* reaction HF* → F* + H* on Si-terminated NbSi2(10-12) precovered with 16.3 F per nm², periodic surface cell of 1.53 square nanometres: RPBE//rev-vdW-DF2 (remark: the layer has a lower arrangement that the search missed; the barrier may be too high, as the path starts above the reactants' lowest state; the surface itself rearranges; the layer rearranges into a higher form than its reference, and a lower one may exist; may include a further rebuilding of the surface) transition-state energy relative to the gas-phase reactant 1.67 eV, change in transition-state energy from the clean surface, with both energies relative to the gas 1.39 eV
* the reaction SiH2I2* → SiH2I* + I* on Ni/Si-terminated NiSi(111) precovered with 1.9 Me-amd per nm², 1.54 nm² cell, Me-amd: N,N'-dimethylacetamidinate: r²SCAN+rVV10//rev-vdW-DF2 (remark: the same calculation in rev-vdW-DF2 missed its lab check on clean surfaces' barriers; the saddle has no imaginary mode on a rigid slab; the layer rearranges into a higher form than its reference, and a lower one may exist; the search may have missed a lower arrangement of the layer; the barrier may be too low, as DFT didn't follow the whole path) transition-state energy relative to the gas-phase reactant -0.72 eV
* the reaction (CH3)2NNH2* → N(CH3)2* + NH2* on Ir(111) precovered with 1.9 hfac per nm², 1.61 nm² cell, hfac: hexafluoroacetylacetonate: rev-vdW-DF2 (remark: this method missed its lab check on clean surfaces' barriers; any barrier to entering the layer is left out) transition-state energy relative to the gas-phase reactant -1.86 eV
* SiHCl3* → SiCl3* + H* step on Co/Si-terminated CoSi(100) carrying 1.3 preadsorbed N,N'-diisopropylacetamidinate (iPr-amd) ligands per nm², 1.56 nm² cell, iPr-amd: N,N'-diisopropylacetamidinate: r²SCAN+rVV10//rev-vdW-DF2 (remark: the same calculation in rev-vdW-DF2 missed its lab check on clean surfaces' barriers; any barrier to entering the layer is left out; the slab's lower magnetic state isn't used) transition-state energy relative to the gas-phase reactant -0.09 eV